Calculated properties

Task: estimate the GGA-PBEsol result for SrBO3 [P1].
Answer: Debye temperature derived from elastic moduli 381.5 K

Task: estimate the AFQMC result for AlPS2Se2 [P1].
Answer: E_coh 3.643 eV atom⁻¹

Q: What does GGA-PBEsol give for Ga2ZnMgBa [F222]?
A: The N(E) within ~0.4 eV of EF is 0.514 states/eV per atom.

Q: What does r2SCAN-L give for Pd2Ga3 [P-3m1]?
A: The formation energy is -0.48 eV atom⁻¹.

Task: estimate the r²SCAN result for GeTe2 [P-3m1] (on the lattice of PtTe2) (remark: without LO-TO splitting).
Answer: ω_max(Γ) 180 cm⁻¹

Task: estimate the PET-OMat-S (machine-learned potential) result for GeSiC [P3m1].
Answer: lowest q = 0 optical phonon frequency ν_opt (minus sign if imaginary) 109.3 cm⁻¹

Task: estimate the GGA-PBEsol result for PtCaAs2O8 [C2/m] (+2% biaxial strain in (001), no Poisson relaxation) (remark: without LO-TO splitting).
Answer: ω_max(Γ) 906 cm⁻¹

Q: What does GGA-PBEsol give for ZnPd2Cr [Fmmm]?
A: The net spin moment is 0.00 μ_B/atom.